Within r2SCAN+rVV10, the reaction O-WF5* + H2S → O-WF4(SH)* + HF (co-reactant's ligand exchange; following O-H* + WF6 → O-WF5* + HF; the grafted W is bonded to one O of the surface) on α-cristobalite SiO2(101) with a single-silanol surface concentration of 4.9 × 10¹⁴ cm⁻² (slab area 1.63 nm² per cell) is found to have a ZPE(TS) − ZPE(adsorbed reactants) of 0.01 eV, a zero-point correction to ETS − E(separated reactants) of 0.07 eV, a ZPE contribution to the adsorption energy of the intact reactant of 0.06 eV and a ZPE correction to the reaction energy from separated reactants to separated products of 0.03 eV. The reaction Ga(C2H5)3(g) → Ga(C2H5)2* + C2H5* (dissociative adsorption; Ga(C2H5)2 goes to the Ge rest atom and C2H5 to the Ge adatom) at an adatom and the nearest rest atom (bare Ge and bare Ge) on clean Ge(111)-2×2 with adatoms (1.66 nm² cell) was studied in r2SCAN+rVV10, where its difference in zero-point energy between the transition state and the adsorbed state equals -0.02 eV, its zero-point vibrational contribution to the energy of the activated complex, relative to the separated reactants equals -0.03 eV, its change in zero-point energy on adsorption, before reaction equals -0.01 eV and its change in the product's energy relative to the separated reactants on including ZPE equals 0.03 eV. Within r2SCAN+rVV10, the etch step (*N)2SiF2 + HCl(g) → (*N)SiClF2 + *NH (HCl breaking the Si-N back bond; once the site has reacted with 1 HF; the site also has a dative bond to *NH2) on β-Si3N4(0001) with a mixed termination of 6.0 NH and 6.0 F per nm² (supercell cross-section 1.50 nm²) is found to have a change in zero-point energy from the adsorbed reactant to the transition state of -0.04 eV, a zero-point energy difference, transition state minus isolated reactants of 0.01 eV and a change in zero-point energy upon adsorption, before reaction of 0.05 eV. The reaction SiH2CH3* → SiH2* + CH3* (decomposition of an adsorbed fragment; the group's CH3 moves to a surface Si atom that is two bonds from its site, and its Si atom bonds to a surface Si atom that is bonded to its site) at two neighbouring rebonded atoms at a step's foot (Si-SiH2CH3 and Si-H) on otherwise clean Si(001)-2×1 with rebonded SB steps (4.73 nm² cell) was studied in r2SCAN+rVV10 (remark: a bare dimer is flat rather than buckled in some state; its electronic state is in doubt; the steps were kept buckled, though a level form with spins is lower in some methods), where its ZPE correction to Ea equals -0.04 eV and its zero-point correction to ΔE_rxn equals 0.01 eV. Within r2SCAN+rVV10, the etch step (*Ge)(*Si)(*SiH)GeF + HF(g) + H2O(g) → (*Ge)(*Si)GeF2 + *SiH2 + H2O(g) (HF breaking the Ge-Si dimer bond, with H2O as the proton's relay) on Si0.5Ge0.5(100)(2×1) with two H per dimer (one on each atom) (Ge with F at 1.77 Å, Si at 2.40 and 2.46 Å and Ge at 2.44 Å in the initial state, 2.46 Å bond ruptured, 1.22 nm² per cell) (remark: one random arrangement of the alloy) is found to have a change in zero-point energy from the adsorbed reactant to the transition state of -0.09 eV, a zero-point energy difference, transition state minus isolated reactants of 0.08 eV, a zero-point vibrational energy (ZPVE) correction to the coadsorption energy of the two unreacted molecules of 0.17 eV and a ZPE correction to the reaction energy (separated reactants → separated products) of 0.02 eV.